[r2SCAN+rVV10] Si(111), with one Cl on each top Si atom, etch step (*Si)2SiCl2 → the surface without it + SiCl2(g) (SiCl2 leaving; once the site has reacted with 1 Cl2), 1.15 nm² cell (remark: this method missed its lab check on barriers; a structure isn't fully relaxed; an adsorbed atom starts beneath the surface; includes the strain of a crowded layer; its electronic state is in doubt; other bonds change too): reverse activation energy from the adsorbed products = 0.67 eV
[ωB97M-V//r2SCAN+rVV10] (100) LiF, ligand transfer F* + SiCl4 → Cl* + SiFCl3, which hands Cl to a top Li atom (originally bonded to 5 F), surface unit cell of 1.18 nm² (remark: r2SCAN+rVV10 missed its lab check on barriers; a higher saddle may lie on the way; a lower path may exist; the saddle covers only a later part of the step; the saddle covers only part of the step): reverse activation energy from the adsorbed products = 1.23 eV
[r2SCAN+rVV10] a regular Ge-Ge bond near the interface of GeO2 on Ge(001), 1.1 Å into the Ge from interface 1, total charge 0, reaction: Ge-Ge + HCl → Ge-Cl + H-Ge (remark: one path at one site in one model; may include a change elsewhere in the stack; an end point may not be fully relaxed; the path dips below its end; not checked against measurements): reverse reaction barrier = 0.53 eV, E_FS − E_IS = 1.29 eV
[RPBE//r2SCAN+rVV10] amorphous SiO2 slab with an areal density of 4.1 OH per nm², etch step (*O)SiF3 + HF(g) + NH3(g) → *OH + NH3(g) + SiF4(g) (HF breaking the last Si-O back bond, with NH3 as the proton's relay; once the site has reacted with 2 HF), Si site, starting bonds (Å): F 1.57, F 1.57, F 1.57, O 1.59, cell 1.45 nm² (remark: r2SCAN+rVV10 missed its lab check on barriers; a higher saddle may lie on the way; a lower path may exist; one patch of a glass that a learned potential made; one site of one small amorphous model; the saddle covers only a later part of the step; the saddle covers only part of the step; the saddle may be that of another motion; the surface is metastable, as it has a lower form): reverse activation energy from the adsorbed products = -0.10 eV
[LC-ωPBE] Ge dangling bond with mixed back-bonding (two Si, one Ge) near SiO2-covered relaxed Si0.75Ge0.25(001), 0.9 Å into the Si0.75Ge0.25 from interface 1, total charge 0, reaction: Ge• + HF → Ge-F + H (remark: one path at one site in one model; the released atom ends up bonded, not free; the products have a lower arrangement; not checked against measurements): reverse reaction barrier = 1.09 eV, E_FS − E_IS = 0.55 eV
[HISS] an N vacancy near the interface of HfO2 on GaN(0001), 0.9 Å into the GaN from interface 2, the N face, (000-1), of GaN against HfO2, total charge +2, reaction: H in the N vacancy → the vacancy + H on a nearby anion (remark: one path at one site in one model; the products have a lower arrangement; not checked against measurements): reverse reaction barrier = 1.25 eV, E_FS − E_IS = 1.14 eV
[HSE06-D3(BJ)//r2SCAN+rVV10] GaN(0001), with three Cl for every four top Ga atoms, etch step *GaCl2 + *N + HF(g) + HF(g) → *GaCl2-F + *N-H + HF(g), where F is shared with Ga and Ga (HF splitting its H-F bond over GaCl2 and N, with a second HF as the proton's relay), 1.05 nm² cell (remark: not checked against measurements; a higher saddle may lie on the way; other bonds change too; the polar slab has an unscreened field; the product isn't quite the equation's; the saddle covers only a later part of the step; the saddle covers only part of the step): reverse barrier from an intermediate = 0.77 eV
[RPBE] threefold-coordinated As with a dangling bond (bonded to one Al, one Ga and one In) near the interface of Al2O3 on As-terminated (001) In0.5Ga0.5As, 1.0 Å into the In0.5Ga0.5As from interface 2, the lower As-terminated (001) face of In0.5Ga0.5As against Al2O3, total charge 0, reaction: As-H + HCl → As-Cl + H2 (remark: one path at one site in one model; an end point may not be fully relaxed; more than one step, with one saddle converged; the path dips below its end; not checked against measurements): reverse reaction barrier = 0.94 eV
[rev-vdW-DF2//r2SCAN+rVV10] β phase of the c(4×4) reconstruction of clean AlAs(001), reaction PH3(g) → PH2* + H* (dissociative adsorption) at the two atoms of one dimer (bare As and bare As), block-centre dimer, cell 1.28 nm² (remark: r2SCAN+rVV10 missed its lab check on barriers; other bonds change too): activation barrier for the reverse reaction = 0.52 eV
[rev-vdW-DF2//r2SCAN+rVV10] hydroxylated monoclinic HfO2(-111), with 2.3 terminal OH and 2.3 bridging OH per nm², reaction O-H* + SiPh(OMe)3 → O-SiPh(OMe)2* + MeOH (first ligand exchange), 1.31 nm² cell (remark: r2SCAN+rVV10 missed its lab check on barriers; a higher saddle may lie on the way; the saddle covers only a later part of the step; the saddle covers only part of the step): reverse activation energy from the adsorbed products = 1.48 eV
[HSE06-D3(BJ)//r2SCAN+rVV10] Ge(110), with one F on each top Ge atom, etch step (*Ge)GeF3 + HF(g) → *GeH + GeF4(g) (HF breaking the last Ge-Ge back bond; once the site has reacted with 2 F2), 1.36 nm² cell (remark: r2SCAN+rVV10 missed its lab check on barriers; may include the relief of strain in an etched pit; other bonds change too): reverse activation energy relative to the adsorbed products = 2.61 eV
[RPBE] C dangling bond back-bonded to three Si atoms near the interface of SiO2 on the polar (0001) and (000-1) faces of 4H-SiC, 0.8 Å into the 4H-SiC from interface 2, the C face, (000-1), of 4H-SiC against SiO2, total charge 0, reaction: C-F → bare C + F in a nearby bond (remark: one path at one site in one model; the products have a lower arrangement; not checked against measurements): reverse reaction barrier = 0.03 eV, E_FS − E_IS = 4.34 eV